Computed values

BaAg3Sb2 (space group P-1), neutral interstitial nitrogen, 24-atom cell by HSEsol => density of states within about 0.4 eV of the Fermi level 0.170 states/eV per atom
Ta2Pd (space group Fmmm) by optB86b-vdW => density of states within about 0.4 eV of the Fermi level 0.776 states/eV per atom
TbNi2Si2 (space group I4/mmm) by r2SCAN meta-GGA => density of states within about 0.4 eV of the Fermi level 0.733 states/eV per atom, spin polarisation near the Fermi level -27.30 %, largest spin moment on one atom 6.084 μB
Sc4GeAs2Se (space group P2/m), titanium-for-scandium substitution (next to 3 As, 1 Ge and 2 Se), 25% Ti by r2SCAN meta-GGA => density of states within about 0.4 eV of the Fermi level 0.354 states/eV per atom